Simulation summary

## Sr5Ir3O12 [P-62m]
r2SCAN results
DOS at the Fermi level (SOC included): 0.17 per eV per atom